Simulation summary

HSE06 on r2SCAN geometries gives an O atom (bonded to 3 Ga; 2.92 Å from the defect) at an O vacancy holding one H (charge +1; as H on metal; the missing O was bonded to 2 Ga and 1 Zn; nearest metals Ga at 1.6 Å, Zn at 2.3 Å, Ga at 2.8 Å, Ga at 2.8 Å and Ga at 3.2 Å) in amorphous Ga-Zn mixed oxide with a molar Ga-to-Zn ratio of 5:1 (remark: such values missed their lab check; a learned potential made the glass) an oxygen-17 quadrupolar coupling C_Q of 6.03 MHz.
HSE06 on r2SCAN geometries gives an O atom (bonded to 1 Ga and 3 Zn; 3.09 Å from the defect) at an O vacancy (charge 0; the missing O was bonded to 1 In and 2 Ga; nearest metals In at 1.3 Å, Ga at 1.8 Å, Ga at 2.4 Å, In at 3.3 Å and Zn at 3.5 Å) in amorphous In-Ga-Zn oxide (In:Ga:Zn = 2:3:1) (remark: such values missed their lab check; a learned potential made the glass) an oxygen-17 quadrupolar coupling C_Q of 3.36 MHz.
r2SCAN with semicore states gives an O atom (bonded to 4 In at 2.06 to 2.27 Å) in amorphous In-Ga mixed oxide with a molar In-to-Ga ratio of 3:1 (undefected host, quenched structure no. 5) (remark: such values missed their lab check; a learned potential made the glass) an oxygen-17 quadrupolar coupling C_Q of -1.58 MHz.
LAK on r2SCAN geometries gives an O atom (neighbours Ga at 1.84 Å (which has 4 O), Ga at 1.86 Å (4 O), Ga at 1.99 Å (4 O); H at 2.28 Å; 2.28 Å from the defect) at an O vacancy holding one H (charge +1; as H on metal; the missing O was bonded to 3 Ga; nearest metals Ga at 1.7 Å, Ga at 1.9 Å, Ga at 2.2 Å, In at 3.2 Å and Ga at 3.7 Å) in amorphous In-Ga oxide (In:Ga = 1:2) (remark: such values missed their lab check; a learned potential made the glass; includes a lasting rearrangement of the glass) an oxygen-17 quadrupolar coupling C_Q of 5.90 MHz and an electric-field-gradient (EFG) asymmetry η of 0.20.
HSE06 on r2SCAN geometries gives an O atom (neighbours Ga at 1.84 Å (which has 4 O), In at 2.03 Å (6 O), In at 2.08 Å (5 O); 2.5 Å from the defect) at interstitial H (charge -1; as H on metal; nearest metals In at 1.8 Å, In at 2.2 Å, In at 2.5 Å, Ga at 3.0 Å and Ga at 3.2 Å) in amorphous In-Ga mixed oxide with a molar In-to-Ga ratio of 1:1 (remark: such values missed their lab check; a learned potential made the glass; usually not the lowest form at this charge) an oxygen-17 quadrupolar coupling C_Q of 3.86 MHz and an electric-field-gradient (EFG) asymmetry η of 0.50.
LAK on r2SCAN geometries predicts that an O atom (bonded to 1 Ga and 3 Zn at 1.84 to 2.15 Å) in amorphous Ga-Zn oxide (Ga:Zn = 1:1) (defect-free, quenched sample 3) (remark: such values missed their lab check; a learned potential made the glass) has an oxygen-17 quadrupolar coupling C_Q of -2.92 MHz.
LAK on r2SCAN geometries predicts that an O atom (bonded to 3 Ga at 1.84 to 1.94 Å) (the 3rd highest in coupling of 3 such) in glassy Ga2O3 (undefected host, quenched structure no. 7) (remark: such values missed their lab check; a learned potential made the glass) has an oxygen-17 quadrupolar coupling C_Q of 4.21 MHz.
LAK on r2SCAN geometries predicts that an O atom (bonded to 2 Ga and 1 Zn at 1.84 to 1.96 Å) in amorphous Ga-Zn oxide (Ga:Zn = 2:1) (defect-free, quenched sample 4) (remark: such values missed their lab check; a learned potential made the glass) has an oxygen-17 quadrupolar coupling C_Q of 5.89 MHz.
HSE06 on r2SCAN geometries predicts that an O atom (bonded to 1 In, 1 Ga and 1 Zn; 2.89 Å from the defect) at an O vacancy (charge 0; the missing O was bonded to 2 In and 1 Ga; nearest metals In at 1.5 Å, Ga at 1.7 Å, Zn at 2.5 Å, In at 2.7 Å and Ga at 3.0 Å) in a-InGaZnO4 (low density, 4.75 g/cc) (remark: such values missed their lab check; a learned potential made the glass; includes a lasting rearrangement of the glass) has an oxygen-17 quadrupolar coupling C_Q of -3.19 MHz.
r2SCAN predicts that an O atom (bonded to 1 Ga and 3 Zn; 3.11 Å from the defect) at an O vacancy holding one H (charge -1; as H on metal; the missing O was bonded to 1 Ga and 2 Zn; nearest metals Ga at 1.5 Å, Zn at 1.5 Å, Zn at 1.9 Å, Zn at 3.1 Å and Zn at 3.2 Å) in amorphous Ga-Zn mixed oxide with a molar Ga-to-Zn ratio of 1:5 (remark: such values missed their lab check; a learned potential made the glass; it may ionize in a larger cell; metals trap two of the electrons, and in HSE06 such forms are almost never as stable as charge +1) has an oxygen-17 quadrupolar coupling C_Q of 1.92 MHz and an electric-field-gradient (EFG) asymmetry η of 0.79.
r2SCAN gives an O atom (bonded to 3 Ga; 3.12 Å from the defect) at an O vacancy holding two H (charge 0; as two H on metals; the missing O was bonded to 1 In, 1 Ga and 1 Zn; nearest metals Zn at 2.1 Å, Ga at 2.2 Å, In at 2.6 Å, Ga at 2.8 Å and Zn at 3.1 Å) in non-crystalline In–Ga–Zn oxide with [In]:[Ga]:[Zn] = 1:4:1 (remark: such values missed their lab check; a learned potential made the glass; the sign means little, as η is near 1) an oxygen-17 quadrupolar coupling C_Q of -2.96 MHz and an electric-field-gradient (EFG) asymmetry η of 0.98.
LAK on r2SCAN geometries predicts that an O atom (bonded to 2 In and 2 Zn; 3.35 Å from the defect) at an O vacancy holding one H (charge -1; as H on metal; the missing O was bonded to 2 In and 2 Zn; nearest metals Zn at 2.1 Å, In at 2.2 Å, In at 2.3 Å, Zn at 2.8 Å and Zn at 3.0 Å) in amorphous In-Zn oxide (In:Zn = 1:3) (remark: such values missed their lab check; a learned potential made the glass; it may ionize in a larger cell; metals trap two of the electrons, and in HSE06 such forms are almost never as stable as charge +1) has an oxygen-17 quadrupolar coupling C_Q of 3.39 MHz.
LAK on r2SCAN geometries gives an O atom (bonded to 1 In, 1 Ga and 1 Zn at 1.84 to 2.12 Å) in non-crystalline In–Ga–Zn oxide with [In]:[Ga]:[Zn] = 1:3:2 (undefected host, quenched structure no. 8) (remark: such values missed their lab check; a learned potential made the glass) an oxygen-17 quadrupolar coupling C_Q of 3.46 MHz.
LAK on r2SCAN geometries predicts that an O atom (bonded to 4 Zn; 3.96 Å from the defect) at an O vacancy (charge 0; the missing O was bonded to 2 In and 2 Zn; nearest metals Zn at 1.6 Å, In at 1.9 Å, In at 2.4 Å, Zn at 2.6 Å and Ga at 3.3 Å) in non-crystalline In–Ga–Zn oxide with [In]:[Ga]:[Zn] = 1:1:2 (remark: such values missed their lab check; a learned potential made the glass) has an oxygen-17 quadrupolar coupling C_Q of -1.81 MHz.
LAK on r2SCAN geometries predicts that an O atom (bonded to 1 In and 4 Zn; to 4 Zn without the defect; 2.82 Å from the defect) at an O vacancy (charge 0; the missing O was bonded to 2 In and 2 Zn; nearest metals Zn at 2.1 Å, Zn at 2.2 Å, In at 2.3 Å, In at 2.6 Å and Zn at 3.3 Å) in amorphous In-Zn mixed oxide with a molar In-to-Zn ratio of 1:2 (remark: such values missed their lab check; a learned potential made the glass; the sign means little, as η is near 1) has an oxygen-17 quadrupolar coupling C_Q of 2.19 MHz.
r2SCAN gives an O atom (bonded to 1 In and 2 Ga; 3.75 Å from the defect) at interstitial H (charge +1; as a hydroxyl; nearest metals Zn at 2.4 Å, Zn at 2.4 Å, Zn at 2.6 Å, Ga at 2.8 Å and Zn at 2.8 Å) in non-crystalline In–Ga–Zn oxide with [In]:[Ga]:[Zn] = 1:3:6 (remark: such values missed their lab check; a learned potential made the glass; includes a lasting rearrangement of the glass) an oxygen-17 quadrupolar coupling C_Q of 5.03 MHz and an electric-field-gradient (EFG) asymmetry η of 0.51.
LAK on r2SCAN geometries gives an O atom (bonded to 4 In; 3.99 Å from the defect) at interstitial H (charge -1; as a hydroxyl; nearest metals Zn at 2.5 Å, Zn at 2.5 Å, In at 2.6 Å, In at 2.9 Å and In at 3.1 Å) in amorphous In-Zn mixed oxide with a molar In-to-Zn ratio of 1:1 (remark: such values missed their lab check; a learned potential made the glass; it may ionize in a larger cell; metals trap two of the electrons, and in HSE06 such forms are almost never as stable as charge +1; includes a lasting rearrangement of the glass; the sign means little, as η is near 1) an oxygen-17 quadrupolar coupling C_Q of -3.01 MHz.
HSE06 on r2SCAN geometries predicts that an O atom (neighbours Zn at 1.92 Å (which has 4 O), Zn at 1.96 Å (4 O), Zn at 2.01 Å (4 O), Ga at 2.10 Å (3 O); 3.09 Å from the defect) at an O vacancy holding one H (charge -1; as H on metal; the missing O was bonded to 2 In and 1 Ga; nearest metals Ga at 1.6 Å, In at 1.7 Å, In at 2.4 Å, Zn at 3.3 Å and Zn at 3.7 Å) in non-crystalline In–Ga–Zn oxide with [In]:[Ga]:[Zn] = 5:1:6 (remark: such values missed their lab check; a learned potential made the glass; it may ionize in a larger cell; metals trap two of the electrons, and in HSE06 such forms are almost never as stable as charge +1) has an oxygen-17 quadrupolar coupling C_Q of 1.77 MHz and an electric-field-gradient (EFG) asymmetry η of 0.52.
r2SCAN gives an O atom (bonded to 4 Zn; 2.59 Å from the defect) at an O vacancy holding two H (charge 0; as two H on metals; the missing O was bonded to 4 Zn; nearest metals Zn at 1.7 Å, Zn at 2.0 Å, Zn at 2.1 Å, Zn at 2.6 Å and In at 3.1 Å) in amorphous In-Zn mixed oxide with a molar In-to-Zn ratio of 1:5 (remark: such values missed their lab check; a learned potential made the glass) an oxygen-17 quadrupolar coupling C_Q of 0.94 MHz and an electric-field-gradient (EFG) asymmetry η of 0.78.
LAK on r2SCAN geometries gives an O atom (bonded to 3 Ga; 3.12 Å from the defect) at an O vacancy (charge 0; the missing O was bonded to 3 Ga; nearest metals Ga at 1.4 Å, Ga at 1.8 Å, Ga at 2.2 Å, Ga at 3.4 Å and Ga at 3.4 Å) in amorphous In-Ga mixed oxide with a molar In-to-Ga ratio of 1:5 (remark: such values missed their lab check; a learned potential made the glass) an oxygen-17 quadrupolar coupling C_Q of 4.59 MHz.
LAK on r2SCAN geometries predicts that an O atom (bonded to 2 In and 1 Ga; 2.98 Å from the defect) at an O vacancy (charge 0; the missing O was bonded to 3 In and 1 Ga; nearest metals Ga at 1.7 Å, In at 1.9 Å, In at 2.4 Å, In at 2.9 Å and In at 3.5 Å) in non-crystalline In–Ga–Zn oxide with [In]:[Ga]:[Zn] = 10:1:1 (remark: such values missed their lab check; a learned potential made the glass; the sign means little, as η is near 1) has an oxygen-17 quadrupolar coupling C_Q of -2.71 MHz.
HSE06 on r2SCAN geometries predicts that an O atom (bonded to 3 In and 1 Ga; 3.31 Å from the defect) at an O vacancy (charge +2; the missing O was bonded to 4 In; nearest metals In at 2.2 Å, In at 2.3 Å, In at 2.3 Å, In at 2.5 Å and In at 3.6 Å) in amorphous In-Ga oxide (In:Ga = 2:1) (remark: such values missed their lab check; a learned potential made the glass; the sign means little, as η is near 1) has an oxygen-17 quadrupolar coupling C_Q of 2.24 MHz.
r2SCAN gives an O atom (bonded to 1 In and 2 Zn; 3.71 Å from the defect) at interstitial H (charge -1; as H on metal; nearest metals Ga at 1.6 Å, In at 2.1 Å, In at 2.9 Å, Zn at 3.4 Å and Ga at 3.7 Å) in non-crystalline In–Ga–Zn oxide with [In]:[Ga]:[Zn] = 2:1:3 (remark: such values missed their lab check; a learned potential made the glass; usually not the lowest form at this charge; includes a lasting rearrangement of the glass) an oxygen-17 quadrupolar coupling C_Q of 5.45 MHz and an electric-field-gradient (EFG) asymmetry η of 0.85.
r2SCAN gives an O atom (bonded to 4 In; 2.91 Å from the defect) at an O vacancy (charge 0; the missing O was bonded to 3 In; nearest metals In at 2.3 Å, In at 2.3 Å, In at 2.4 Å, In at 2.8 Å and In at 3.2 Å) in amorphous In-Zn oxide (In:Zn = 5:1) (remark: such values missed their lab check; a learned potential made the glass) an oxygen-17 quadrupolar coupling C_Q of 2.49 MHz and an electric-field-gradient (EFG) asymmetry η of 0.37.
r2SCAN gives an O atom (bonded to 2 In and 2 Zn; 3.12 Å from the defect) at an O vacancy holding one H (charge -1; as H on metal; the missing O was bonded to 3 In; nearest metals In at 1.8 Å, In at 2.0 Å, In at 3.0 Å, In at 3.5 Å and Zn at 3.5 Å) in amorphous In-Zn oxide (In:Zn = 2:1) (remark: such values missed their lab check; a learned potential made the glass; it may ionize in a larger cell; metals trap two of the electrons, and in HSE06 such forms are almost never as stable as charge +1; includes a lasting rearrangement of the glass) an oxygen-17 quadrupolar coupling C_Q of 2.16 MHz and an electric-field-gradient (EFG) asymmetry η of 0.51.
HSE06 on r2SCAN geometries predicts that an O atom (bonded to 1 In, 2 Ga and 1 Zn; 3.70 Å from the defect) at an O vacancy holding one H (charge +1; as H on metal; the missing O was bonded to 2 Ga and 1 Zn; nearest metals Ga at 1.6 Å, Zn at 2.6 Å, Ga at 2.7 Å, Ga at 2.9 Å and Ga at 3.1 Å) in non-crystalline In–Ga–Zn oxide with [In]:[Ga]:[Zn] = 1:2:1 (remark: such values missed their lab check; a learned potential made the glass) has an oxygen-17 quadrupolar coupling C_Q of 1.26 MHz.
LAK on r2SCAN geometries predicts that an O atom (bonded to 4 In at 2.13 to 2.36 Å) in glassy In2O3 (undefected host, quenched structure no. 5) (remark: such values missed their lab check; a learned potential made the glass) has an oxygen-17 quadrupolar coupling C_Q of 1.79 MHz.
r2SCAN predicts that an O atom (bonded to 2 In, 1 Ga and 1 Zn; to 1 In, 1 Ga and 1 Zn without the defect; 2.49 Å from the defect) at interstitial H (charge -1; as H on metal; nearest metals In at 1.8 Å, Ga at 2.4 Å, Ga at 2.9 Å, In at 2.9 Å and Zn at 3.0 Å) in amorphous In-Ga-Zn oxide (In:Ga:Zn = 3:2:1) (remark: such values missed their lab check; a learned potential made the glass; usually not the lowest form at this charge) has an oxygen-17 quadrupolar coupling C_Q of -4.54 MHz and an electric-field-gradient (EFG) asymmetry η of 0.88.
r2SCAN gives an O atom (neighbours Zn at 1.95 Å (which has 4 O), In at 2.13 Å (5 O), In at 2.16 Å (5 O), In at 2.17 Å (6 O); 2.59 Å from the defect) at an O vacancy (charge 0; the missing O was bonded to 4 In; nearest metals In at 2.0 Å, In at 2.1 Å, In at 2.2 Å, In at 2.6 Å and Ga at 3.5 Å) in amorphous In-Ga-Zn oxide (In:Ga:Zn = 3:1:2) (remark: such values missed their lab check; a learned potential made the glass; includes a lasting rearrangement of the glass) an oxygen-17 quadrupolar coupling C_Q of 2.21 MHz and an electric-field-gradient (EFG) asymmetry η of 0.82.
HSE06 on r2SCAN geometries gives an O atom (bonded to 4 In; 3.08 Å from the defect) at interstitial H (charge +1; as a hydroxyl; nearest metals In at 2.6 Å, Ga at 2.7 Å, In at 2.7 Å, In at 2.8 Å and In at 2.8 Å) in non-crystalline In–Ga–Zn oxide with [In]:[Ga]:[Zn] = 3:1:1 (remark: such values missed their lab check; a learned potential made the glass; the sign means little, as η is near 1) an oxygen-17 quadrupolar coupling C_Q of 1.38 MHz.
r2SCAN gives an O atom (bonded to 2 In and 1 Zn; 3.61 Å from the defect) at interstitial H (charge +1; as a hydroxyl; nearest metals In at 2.5 Å, In at 2.5 Å, In at 2.8 Å, In at 3.0 Å and In at 3.3 Å) in non-crystalline In–Ga–Zn oxide with [In]:[Ga]:[Zn] = 4:1:1 (remark: such values missed their lab check; a learned potential made the glass) an oxygen-17 quadrupolar coupling C_Q of 4.39 MHz and an electric-field-gradient (EFG) asymmetry η of 0.51.